First-principles data

r2SCAN-D4//ωB97X-D3(BJ) gives the gas-phase dissociative electron attachment e⁻ + Hf(NMe2)(OH)2 → Hf(NMe2)(OH) + OH⁻ (remark: not checked against measurements) a thermochemical threshold at 0 K of 4.24 eV.
PBE0-D3(BJ)//ωB97X-D3(BJ) predicts that the gas-phase dissociative ionization e⁻ + PtCl2(CO) → PtCl(CO) + Cl⁺ + 2 e⁻ (remark: not checked against measurements) has a thermochemical threshold at 0 K of 15.53 eV.